With LAK on r2SCAN geometries, we obtain for an O atom (bonded to 2 In and 1 Zn at 1.90 to 2.09 Å) in InGaZnO4 in a low-density amorphous state at 4.75 g/cm³ (quenched, defect-free, sample ID 8) (remark: such values missed their lab check; a learned potential made the glass) a ¹⁷O C_Q of 4.20 MHz.